Calculated properties

pristine monoclinic ZrO2(-111), surface Zr atom (bonded to 6 O, and to C of the adsorbate; 0.8 Å below the adsorbate-free surface's top heavy atom) beside intact adsorbed AlEt3, surface coverage 0.75 nm⁻² | r2SCAN+rVV10 | shortest Zr–O bond length: 2.06 Å | largest bond length d(Zr–O): 2.27 Å | interatomic distance of the Zr-C bond (substrate to adsorbate): 2.68 Å